Computed values

* trigonal CdZnTe$_{2}$ (#156), at 6 GPa: GGA-PBEsol lowest optical phonon at the zone centre (negative if imaginary) 18.11 cm⁻¹
* rhombohedral Ta$_{5}$Al$_{2}$C$_{3}$ (#166), at 8 GPa: r²SCAN density of states within about 0.2 eV of the Fermi level 0.152 states/eV per atom